Within HSE06+D3, C2H4O2SSe [Pc, #7] (-1% strain applied along the [010] axis) is found to have a calculated VBM–CBM gap of 4.42 eV.